Calculated properties

tetragonal Ni<sub>2</sub>B in I4/mcm
functional: r2SCAN+rVV10
density of states within about 0.4 eV of the Fermi energy: 0.614 states/eV per atom

Co<sub>2</sub>Pt, (110)-oriented film, roughly 7 Å in thickness, a {100} face of the cubic parent, outermost cobalt substituted with nickel
functional: HSE06
remark: doubtful: the cells may be in different spin or electronic states, so their differences needn't come from the stated change
density of states within about 0.2 eV of the Fermi energy: 0.281 states/eV per atom
near-E<sub>F</sub> spin polarization: -23.97 %
largest single-site spin moment (m<sub>max</sub>): 2.297 μ_B

tetragonal Zr<sub>3</sub>NbPd<sub>2</sub> in P4/mmm, (110)-oriented surface, t<sub>film</sub> = 9.5 Å
functional: HSE06
density of states within about 0.2 eV of the Fermi energy: 0.911 states/eV per atom

hexagonal VCu<sub>2</sub> in P6/mmm, (10-10)-oriented surface, t<sub>film</sub> = 17.9 Å
functional: HSE06
computed band gap: 0.00 eV

stannite-type Cu<sub>2</sub>ZnSnS<sub>4</sub>
functional: PBEsol
Voigt–Reuss–Hill shear modulus: 30.92 GPa
E<sub>Hill</sub>: 82.19 GPa
stiffness matrix element C11: 104.4 GPa
stiffness matrix element C12: 68.74 GPa
stiffness matrix element C13: 67.10 GPa
stiffness matrix element C33: 105.8 GPa

orthorhombic MgInBr<sub>3</sub> in Pnma, (001)-oriented surface, t<sub>film</sub> = 22.7 Å
functional: PBEsol
computed minimum direct energy gap: 2.122 eV

PtSe2 in R-3m, sheet, 1 layer
functional: v2-sregTM
computed minimum direct energy gap: 1.686 eV

tetragonal PdAl<sub>5</sub> in I4/mcm, point defect Zn<sub>Pd</sub>, 1 of 8 replaced
functional: r2SCAN
remark: doubtful
substitutional energy: 2.65 eV

tetragonal Ba2HfNbO6 in I4/mmm, tetragonal, P_O center, 1/18 substitution
functional: r2SCAN
substitutional energy: 6.21 eV

Ca3RhGa3Ge2 in P-62m, (10-10) surface, 17.8 Å film
functional: optB88-vdW
remark: doubtful: it includes the strain energy of another functional's geometry
surface energy σ: 1.05 J/m^2

scheelite-type BaWO<sub>4</sub> in I4<sub>1</sub>/a, point defect In<sub>W</sub>, 1 of 8 replaced
functional: BLYP
computed maximum bandgap in the neighbourhood of the Fermi energy: 3.921 eV
computed gap between the highest occupied and lowest unoccupied levels: 0.000 eV

cubic ScZrZn<sub>2</sub> in Fm-3m, neutral point defect Zn<sub>Sc</sub>, pure-element reservoirs, 32-atom supercell
functional: MACE-MPA-0 (machine-learned potential)
E<sub>form</sub>: 0.64 eV